{"compound": "ZB gallium monoarsenide", "system": "Si-vacancy pair (Si_Ga–V_Ga), charge 0, spin 1, about C1 symmetry, nucleus: As with 3 Ga at 2.45 to 2.46 Å, with the most spin", "method": "DD-PBE0 on HSE06 geometries", "remark": "the ground state is unsure", "CQ(⁷⁵As) [MHz]": 70.2, "spin density integrated over the atom's Voronoi cell [electrons]": 0.461}
{"compound": "4H-carborundum", "system": "As-Be pair (As_Si–Be_Si), 4H polytype, charge 0, spin 1/2, on the hexagonal site of Si and the quasi-cubic site of Si, about C1 symmetry, nucleus: As with 4 C at 1.89 to 1.94 Å, part of the defect, 4.51 Å from the atom with the most spin", "method": "PBEsol on HSE06 geometries", "CQ(⁷⁵As) [MHz]": -41.0, "spin density integrated over the atom's Voronoi cell [electrons]": 0.003}